DFT results

La8AsP3Sb4 [I4/mmm], on the lattice of Y8AsP3Sb4
functional: r²SCAN
density of states within about 0.4 eV of the Fermi energy: 0.151 states/eV per atom